1. (110)-oriented TiN surface, 10.4 Å slab: DFT (LDA) WF 3.52 eV [expt.: TiN (Fm-3m): work function = 4.6 eV]
2. (010)-oriented Ta₂W₃Mo surface (space group #35), 4.5 Å slab: DFT-PBEsol average nearest-neighbor distance ⟨dNN⟩ 2.604 Å, film thickness measured between the outermost atomic centers 2.291 Å, shortest interatomic distance 2.535 Å
3. Bi₃SbTe₆ (space group #6), ultrathin sheet, number of layers: 2: PBE+D3(BJ) average nearest-neighbor distance ⟨dNN⟩ 3.056 Å, distance between the outermost atomic planes 17.65 Å, average layer-to-layer distance 10.12 Å
4. PdAg₂ (space group #12): EAM (force field) volume 16.1 Å^3/atom
5. TiSiO4 (space group Cmmm), Ag substituting for Si, 1 in 4: PBEsol+U (remark: doubtful: the moment doesn't fit the electron count, so bands are partly filled on this k-mesh) net spin magnetization integrated over the cell 0.520 Bohr magnetons, max. atomic spin moment ms 0.169 Bohr magnetons
6. (100)-oriented In₃Ga₂P₃As₂ surface (space group #44), 8.3 Å slab: DFT-PBE average nearest-neighbor distance ⟨dNN⟩ 2.490 Å, film thickness measured between the outermost atomic centers 7.111 Å, shortest interatomic distance 2.354 Å
7. (11-20)-oriented PtCuSn₂ surface (space group #164), 4.1 Å slab: DFT-PBEsol surface formation energy 0.98 J/m^2
8. Nb₂CS₂, ultrathin sheet: DFT-r2SCAN WF 5.81 eV
9. Pd4Ni2Si3 (space group Amm2), (010) surface, 15.9 Å film: DFT-PBE density of states within about 0.2 eV of the Fermi energy 0.276 states/eV per atom
10. (001)-oriented orthorhombic NaBF₄ surface, 10.4 Å slab: HSE06@PBE calculated lowest direct bandgap 10.31 eV
11. (11-20)-oriented NiAs-type CrTe surface (space group #194), 6.1 Å slab: DFT-PBEsol WF 4.31 eV
12. PtSSe, sheet: RPBE (remark: doubtful) EA 4.45 eV
13. TiIrO4 (space group P21/c): DFT-PBE volume 9.9 Å^3/atom
14. Ta₂WMoSi₈ (space group #35), niobium substitutional on tantalum (site 1 of 2), 25% Nb-doped: DFT-PBEsol density of states within about 0.4 eV of the Fermi energy 0.248 states/eV per atom
15. (001)-oriented NaNiSe₂ surface (space group #15), 7.3 Å slab: DFT-PBE (remark: doubtful: it includes the strain energy of another functional's geometry) surface formation energy 0.39 J/m^2
16. (111)-oriented Nb surface, 4.7 Å slab: DFT-r2SCAN density of states within about 0.2 eV of the Fermi energy 0.834 states/eV per atom
17. (110)-oriented B3 ZnO surface, 8.2 Å slab: PBE0@PBE calculated lowest direct bandgap 3.550 eV [expt.: bulk ZnO (zinc blende, F-43m): band gap = 3.27 eV]
18. CaSnO3 (space group R-3): r2SCAN+rVV10 (remark: doubtful) harmonic mean of the directional hole effective masses 2.228 m0
19. Sn₂PtSSe₅, ultrathin sheet: DFT-r2SCAN (remark: doubtful) EA 4.74 eV
20. KICl₂ (space group #14), neutral iodine-site vacancy (2-fold site), 32-atom host supercell, chemical potentials taken from the elemental phases: DFT-PBEsol E_form 1.64 eV
21. Zn₄TeSSe₂ (space group #6): DFT-PBEsol harmonic mean of the directional hole effective masses 0.245 m0, modulus of rigidity (Hill average) 27.64 GPa, Hill Young's modulus EH 72.28 GPa, highest phonon frequency at q = 0 for the cell used in the calculation 292.4 cm^-1, mixing energy relative to Zn₂SSe and Zn₂TeSe in the Pmc21 structure 24.62 meV per atom, Voigt-Reuss-Hill Poisson ratio ν_VRH 0.308
22. pyrite-type OsS₂ (space group #205), neutral sulfur antisite on the osmium site, calculated in a cell of 24 atoms: DFT-PBE average outward displacement of the defect's nearest neighbors 0.137 Å, largest displacement of a host atom 0.144 Å
23. SbScSe2Te (space group R3m): PBE+D3(BJ) formation energy from the elements -0.81 eV/atom
24. Hg2ZnTe3 (space group C2), Al substituting for Hg, 1 in 8: DFT-r2SCAN (remark: doubtful: it includes the strain energy of another functional's geometry) substitution energy E_sub 0.16 eV
25. (11-20)-oriented Mg₃SSe₂ surface (space group #156), 4.2 Å slab: DFT-PBE surface formation energy 0.39 J/m^2
26. ZrNi₄Zn (space group #216), hafnium substitutional on zirconium, 1/4 substitution: DFT-PBEsol density of states within about 0.4 eV of the Fermi energy 0.689 states/eV per atom
27. Ta₂SiC (space group #123): DFT (LDA) density of states within about 0.4 eV of the Fermi energy 0.470 states/eV per atom
28. La₃AgGeS₇ (space group #173): DFT-r2SCAN harmonic mean of the directional hole effective masses 1.119 m0
29. TiSnSiO₆ (space group #1): DFT-r2SCAN volume 14.6 Å^3/atom
30. (110)-oriented GaP surface, 9.6 Å slab: MACE-MPA-0+D3(BJ) (machine-learned potential) surface formation energy 1.02 J/m^2 [expt.: surface energy = 0.94 J/m² ((110) face, fracture energy, fracture experiments)]
31. wolframite-type ScNbO₄ (space group #13): DFT-PBE Nb–neighbour distance averaged over the 6 closest atoms 2.021 Å
32. chalcopyrite ZnSnSb₂: AM05 formation energy from the elements 0.03 eV/atom